Computed values

crystal; system; theory; remark; result
the reaction SiH3CH3* → SiH2CH3* + H* on Co/Si-terminated CoSi(100) precovered with 1.9 (Cp) per nm²; 1.56 nm² cell; harmonic transition-state theory on RPBE//rev-vdW-DF2; -; "log10 of the reverse rate constant in s⁻¹ at 300 °C, per site at unit coverages 10.1; log10 of the reactive sticking probability at 300 °C, assuming no blocking by the layer -0.6"
the reaction CoCp(CO)2* → Co(cyclo[CCHCHCHCH])(CO)2* + H* on Co(0001); -; harmonic transition-state theory on r2SCAN+rVV10//rev-vdW-DF2; "the same calculation in rev-vdW-DF2 missed its lab check on barriers; a ligand is bound by another atom than usual; its magnetic state may differ from rev-vdW-DF2's; an adsorbate's ring lies on the surface, and has nearly left its metal; a lower path, on which other bonds change too, may exist"; log10 of the reverse rate constant in s⁻¹ at 300 °C, per site at unit coverages 4.8
the reaction SiH4* + Cl* → SiH3* + HCl* on Si-terminated NiSi2(111) precovered with 9.5 Cl per nm²; 1.15 nm² cell; harmonic transition-state theory on r2SCAN+rVV10//rev-vdW-DF2; "the same calculation in rev-vdW-DF2 missed its lab check on clean surfaces' barriers; the surface itself rearranges; the layer rearranges into a higher form than its reference, and a lower one may exist; the barrier may be too high, as the path starts above the reactants' lowest state"; log10 of the reverse rate constant in s⁻¹ at 300 °C, per site at unit coverages -10.0
HCOOH* → CHOH* + O* on Ru(0001) precovered with 1.3 dmbd nm⁻²; 1.59 nm² cell, dmbd: 2,3-dimethylbutadiene; harmonic transition-state theory on rev-vdW-DF2; "this method missed its lab check on clean surfaces' barriers; an adsorbed state may be short-lived"; log10 of the reverse rate constant in s⁻¹ at 300 °C, per site at unit coverages 1.8
the reaction Ir(EtCp)(chd)* + O* → Ir(cyclo[C(CHCH3)CHCHCHCH])(chd)* + OH* on Ir(111); chd: 1,3-cyclohexadiene; harmonic transition-state theory on r2SCAN+rVV10//rev-vdW-DF2; "the same calculation in rev-vdW-DF2 missed its lab check on barriers; an adsorbate's ring lies on the surface, and has nearly left its metal"; log10 of the reverse rate constant in s⁻¹ at 300 °C, per site at unit coverages -24.0
surface step H₂* + Cl* → HCl* + H* on the mixed Al/Rh-terminated RhAl(110) surface carrying 6.9 preadsorbed Cl per nm²; 1.01 nm² cell; harmonic transition-state theory on optB88-vdW//rev-vdW-DF2; "the same calculation in rev-vdW-DF2 missed its lab check on clean surfaces' barriers; an adsorbed state may be short-lived"; log10 of the reverse rate constant in s⁻¹ at 300 °C, per site at unit coverages 9.5
the reaction WOCl4* → WOCl3* + Cl* on Si-terminated tetragonal WSi2(112) precovered with 12.1 O per nm²; 1.24 nm² cell; harmonic transition-state theory on r2SCAN+rVV10//rev-vdW-DF2; "the same calculation in rev-vdW-DF2 missed its lab check on clean surfaces' barriers; the surface itself rearranges; the layer rearranges into a higher form than its reference, and a lower one may exist; an adsorbed state may be short-lived; the barrier may be far too high, as the path may not begin at the reactant's lowest pose; may include a further rebuilding of the surface; a lower path, on which other bonds change too, may exist"; log10 of the reverse rate constant in s⁻¹ at 300 °C, per site at unit coverages 2.2
surface reaction SiH₄* → SiH₃* + H* over NiSi(111) (Ni/Si termination) at an iPr-amd coverage of 1.3 per nm²; 1.54 nm² cell, iPr-amd: N,N'-diisopropylacetamidinate; harmonic transition-state theory on rev-vdW-DF2; "this method missed its lab check on clean surfaces' barriers; no saddle was found on the path"; log10 of the reverse rate constant in s⁻¹ at 300 °C, per site at unit coverages 2.9
elementary step RuH(PF₃)₂* → RuH(PF₃)* + PF₃* on RuAl(110) with mixed Al/Ru termination; -; harmonic transition-state theory on optB88-vdW//rev-vdW-DF2; "the same calculation in rev-vdW-DF2 missed its lab check on barriers; a ligand is bound by another atom than usual"; log10 of the reverse rate constant in s⁻¹ at 300 °C, per site at unit coverages 3.3
HCOOH* → HCOO* + H* on Mo(110) already carrying 2.9 × 10¹⁴ (CH₃)₃CN/cm²; 1.75 nm² cell; harmonic transition-state theory on RPBE//rev-vdW-DF2; -; log10 of the reverse rate constant in s⁻¹ at 300 °C, per site at unit coverages -1.4
dissociation of adsorbed AlH(CH₃)₂ into adsorbed AlH(CH₃) and CH₃ on the Al/Ni-terminated NiAl(110) surface already bearing 7.5 CH₃ per nm²; 0.94 nm² cell; harmonic transition-state theory on rev-vdW-DF2; "this method missed its lab check on clean surfaces' barriers; the layer rearranges into a lower form than its reference; the barrier may be far too high, as the path may not begin at the reactant's lowest pose; counts from the reactant's rearranged layer; the top may be too high, as its layer is in a higher form than the reactant's"; log10 of the reverse rate constant in s⁻¹ at 300 °C, per site at unit coverages 3.2
reaction Si3H8* → SiH3SiH2* + SiH3* on Ni-terminated δ-Ni2Si(100) (axes b < a < c) precovered with 2.9 CH2CHCH2 per nm²; 1.05 nm² cell; harmonic transition-state theory on optB88-vdW//rev-vdW-DF2; "the same calculation in rev-vdW-DF2 missed its lab check on clean surfaces' barriers; the layer rearranges into a higher form than its reference, and a lower one may exist; an adsorbate has partly split"; log10 of the reverse rate constant in s⁻¹ at 300 °C, per site at unit coverages 1.2
dissociation of Al(acac)(CH₃)₂* into Al(CH₃)₂* and acac* (acac = acetylacetonate) at Ni(111); acac: acetylacetonate; harmonic transition-state theory on optB88-vdW//rev-vdW-DF2; "the same calculation in rev-vdW-DF2 missed its lab check on barriers; DFT didn't follow the whole path"; "log10 of the reverse rate constant in s⁻¹ at 300 °C, per site at unit coverages 12.2; log10 of the reaction probability per gas-surface collision at 300 °C -2.3"
surface reaction Si₃H₈_ad → SiH₃SiHSiH₃_ad + H_ad on Si-terminated Mo₃Si(110) in the presence of 14.8 coadsorbed F per nm²; 1.35 nm² cell; harmonic transition-state theory on rev-vdW-DF2; "this method missed its lab check on clean surfaces' barriers; the surface itself rearranges; the layer rearranges into a lower form than its reference; counts from the reactant's rearranged layer; may include a further rebuilding of the surface"; log10 of the reverse rate constant in s⁻¹ at 300 °C, per site at unit coverages 4.4
acac-release step BH₂OC(CH₃)(CHC(CH₃)(O))* ⟶ acac* + BH₂* at the Rh(100) surface; acac: acetylacetonate; harmonic transition-state theory on optB88-vdW//rev-vdW-DF2; "the same calculation in rev-vdW-DF2 missed its lab check on barriers; further bonds break past the saddle"; "log10 of the reverse rate constant in s⁻¹ at 300 °C, per site at unit coverages 2.3; log10 of the reaction probability per gas-surface collision at 300 °C 0.0"
dissociation of Al(CH₃CH(CH₂)CH₃)3Cl* into Al(CH₃CH(CH₂)CH₃)3* and Cl* on Al/Ir-terminated IrAl(110); -; harmonic transition-state theory on r2SCAN+rVV10//rev-vdW-DF2; "the same calculation in rev-vdW-DF2 missed its lab check on barriers; the saddle has no imaginary mode on a rigid slab; the barrier may be too low, as DFT didn't follow the whole path"; log10 of the reverse rate constant in s⁻¹ at 300 °C, per site at unit coverages 5.5
the reaction Hf(MeCp)2* + H* → Hf(MeCp)* + MeCpH* on Si-terminated HfSi(210) (axes b < c < a); MeCpH: 1-methylcyclopentadiene; harmonic transition-state theory on r2SCAN+rVV10//rev-vdW-DF2; "the same calculation in rev-vdW-DF2 missed its lab check on barriers; only an estimate, as no saddle converged"; log10 of the reverse rate constant in s⁻¹ at 300 °C, per site at unit coverages 11.4
SiH₃Cl* → SiH₂Cl* + H* on a RuSi(110) slab (CsCl type, Ru/Si-terminated) with a preadsorbed Cl coverage of 7.2 nm⁻²; 0.97 nm² cell; harmonic transition-state theory on r2SCAN+rVV10//rev-vdW-DF2; "the same calculation in rev-vdW-DF2 missed its lab check on clean surfaces' barriers; the surface itself rearranges; the layer rearranges into a higher form than its reference, and a lower one may exist"; "log10 of the reverse rate constant in s⁻¹ at 300 °C, per site at unit coverages 9.0; log10 of the reactive sticking probability at 300 °C, assuming no blocking by the layer -0.1"
the reaction Si2H6* → 2 SiH3* on Si-terminated tetragonal MoSi2(112) precovered with 3.6 (Cp) per nm²; 1.65 nm² cell; harmonic transition-state theory on optB88-vdW//rev-vdW-DF2; "the same calculation in rev-vdW-DF2 missed its lab check on clean surfaces' barriers; the layer rearranges into a higher form than its reference, and a lower one may exist; the barrier may be too high, as the path starts above the reactants' lowest state; the search may have missed a lower arrangement of the layer"; log10 of the reverse rate constant in s⁻¹ at 300 °C, per site at unit coverages -0.6
SiH₃CH₃* ⟶ SiH₂CH₃* + H* on a 17.7 nm⁻² Pt-precovered, Si-terminated PtSi(011) surface (b < a < c); 1.58 nm² cell; harmonic transition-state theory on rev-vdW-DF2; "this method missed its lab check on clean surfaces' barriers; an adsorbed state may be short-lived; no saddle was found on the path"; log10 of the reverse rate constant in s⁻¹ at 300 °C, per site at unit coverages 3.9
the reaction Mo(NH3)P* → MoP* + NH3* on Mo/N-terminated β-Mo2N(001); -; harmonic transition-state theory on r2SCAN+rVV10//rev-vdW-DF2; "the same calculation in rev-vdW-DF2 missed its lab check on barriers; the program warned about an electronic state"; log10 of the reverse rate constant in s⁻¹ at 300 °C, per site at unit coverages 7.2
reaction Ni(iPr-dad)2* → Ni(iPr-dad)* + iPr-dad* on Al-terminated Ni2Al3(10-11); iPr-dad: 1,4-diisopropyl-1,4-diazabutadiene; harmonic transition-state theory on rev-vdW-DF2; "this method missed its lab check on barriers; the surface itself rearranges; the path may rise further; only an estimate, as no saddle converged"; log10 of the reverse rate constant in s⁻¹ at 300 °C, per site at unit coverages -33.1
surface reaction Si₂H₆_ad → SiH₃SiH₂_ad + H_ad on Si-terminated NbSi₂(101̄2) in the presence of 6.5 coadsorbed Br per nm²; 1.53 nm² cell; harmonic transition-state theory on r2SCAN+rVV10//rev-vdW-DF2; "the same calculation in rev-vdW-DF2 missed its lab check on clean surfaces' barriers; the surface itself rearranges; the layer rearranges into a higher form than its reference, and a lower one may exist; an adsorbed state may be short-lived; the saddle has no imaginary mode on a rigid slab; DFT didn't follow the whole path"; log10 of the reverse rate constant in s⁻¹ at 300 °C, per site at unit coverages 2.7
the reaction AlCpI2* → AlI2* + (Cp)* on Al/Cu-terminated η2-CuAl(001) (axes b < c < a); -; harmonic transition-state theory on optB88-vdW//rev-vdW-DF2; the same calculation in rev-vdW-DF2 missed its lab check on barriers; "log10 of the reverse rate constant in s⁻¹ at 300 °C, per site at unit coverages 4.4; log10 of the reaction probability per gas-surface collision at 300 °C 0.0"